formula, system, method, remark, "energy relative to the stoichiometric interface (O2 reference at 0 K, uncorrected) [eV per O removed]"
orthorhombic (Pca2_1) Hf0.5Zr0.5O2(111) ferroelectric capacitor with Ru(0001) electrodes at zero bias, "6 cation planes thick, ordered alloy, hcp Ru strained to fit the film, abrupt single-domain model, polarization counted from cubic fluorite, with 1/4 O removed for each outermost cation at its top interface, polarized away from the top interface", RPBE on r2SCAN+rVV10 geometries, not checked against measurements; includes any change in the interface's reconstruction, 3.16